{"formula": "GaNiFeMn", "sg": "F-43m", "xc": "TM", "remark": "doubtful: it includes the strain energy of another functional's geometry", "formation energy per atom [eV atom⁻¹]": -0.3}